| Compound | Symmetry | System | Method | Remark | Result |
|---|---|---|---|---|---|
| alpha-quartz SiO2 | P3221 | C on O's site next to Sn on Si's site, charge -1, spin 1/2, about C1 symmetry, nucleus: O with 1 Si at 1.58 Å and 1 Sn at 1.96 Å, 3.31 Å from the atom with the most spin | HSE06 | - | net p spin on the atom (in its PAW sphere) 0.009 electrons |
| Cu adatom on free-standing graphene with a tetravacancy (one C and its three nearest neighbours removed) | - | at its final position after adsorption | r2SCAN+rVV10 | this method missed its lab check | distance from the sheet's mid-plane 0.00 Å |
| intermediate of the gas-phase ligand exchange Ru(CH3)Cp(CO)2 + AlH3 → RuH(CH3)(CO)2 + AlH2Cp | - | spin multiplicity 1, containing both the breaking and the forming bonds | r2SCAN-D4//ωB97X-D3(BJ) | not checked against measurements | enthalpy at 298 K relative to the separated reactants -76.7 kJ/mol |
| InGaZnO4 with an amorphous structure | - | O atom (bonded to 1 Ga and 3 Zn; 3.17 Å from the defect) at an O vacancy (charge +2; the missing O was bonded to 3 In and 1 Zn; nearest metals Zn at 1.7 Å, In at 2.2 Å, In at 2.3 Å, Ga at 3.1 Å and Ga at 3.3 Å) | r2SCAN | not checked against measurements; a learned potential made the glass; includes a lasting rearrangement of the glass; without the cell's charged background, about 0.2 eV higher per unit of positive charge; with the core hole its sign may differ | initial-state O 1s binding-energy shift (relative to its element's mean in the defect-free film) 0.59 eV; initial-state O 1s binding-energy shift (relative to the same atom without the defect) -0.41 eV |
| 4H-SiC (P63mc) with P on 2.78% of the C sites (1.3×10²¹ cm⁻³) | - | periodic array of neutral dopants, site beside 4 Si (hexagonal), at the undoped r2SCAN lattice, site symmetry 3m, no spin-orbit coupling | r2SCAN | not checked against measurements; another form is close in energy, and other methods may prefer it | dopant scattering potential for electrons (rms matrix element times cell volume, between states 0.79 Å⁻¹ apart and 0.40 eV from the band edge) 43 eV Å³ |
| Ru(0001)-(1×1)-H with H in fcc sites | - | butanethiol adsorbed, 1.01 nm² supercell, gas pressure 10 Pa | transition-state theory on rev-vdW-DF2//r2SCAN+rVV10 | not checked against measurements | log10 of the equilibrium fractional coverage by the intact molecule, ignoring reactions (250 °C) -8.1 |
| layered hexagonal (held flat) ZnO with Cd on 33.3% of the cation sites | - | stress-free, one quasi-random Zn32Cd16O48 cell | LDA | not checked against measurements | lattice constant a 3.504 Å; lattice constant c 4.544 Å |
| otherwise clean Si(001)-(2×1) surface | - | reaction AsH2* → AsH* + H* (decomposition of an adsorbed fragment; the group's H moves to a surface Si atom that is two bonds from its site, and its As atom bonds to a surface Si atom that is two bonds from its site) at the two atoms of one dimer (Si-AsH2 and Si-H), lateral cell area of 2.36 nm² | r2SCAN+rVV10 | this method missed its lab check on barriers; a bare dimer is flat rather than buckled in some state; a spin crossing wasn't calculated | activation barrier 0.64 eV |
| magnesium oxide | - | arsenic replacing oxygen (As_O), defect charge +1, spin moment 2 μ_B, concentration 1·10²⁰ cm⁻³, neglecting scattering by free electrons and holes | r2SCAN + T-matrix and Boltzmann transport | this method missed its lab check on dopants that give free carriers; the defect's scattering is probably a little low; leaves out scattering by the defect's spin or reorientation | lattice thermal conductivity at 200 K 46.6 W/(m K); lattice thermal conductivity at 400 K 26.7 W/(m K); lattice thermal conductivity at 600 K 18.5 W/(m K) |
| Ru(CH3C(CH2)C(CH2)CH2)(CO)3 adsorbed on Ru/Si-terminated CsCl-type RuSi(110) | - | - | r2SCAN+rVV10//rev-vdW-DF2 | the same calculation in rev-vdW-DF2 missed its lab check | formation energy (against Ru(s), CH4(g), H2O(g) and H2(g)) 10.76 eV |
| reaction MoO(acac)2* → Mo(acac)2* + O* on Mo(321) | - | acac: acetylacetonate | rev-vdW-DF2 | this method puts whole depositions too far uphill | reaction energy (each species adsorbed separately) -0.23 eV |
| the reaction Ta(NH)Br3* + H* → Ta(NH)Br2* + HBr* on N-terminated ε-TaN(10-11) | - | - | rev-vdW-DF2 | this method missed its lab check; the path may rise further; only an estimate, as no saddle converged | activation barrier from the separately adsorbed reactants 4.69 eV |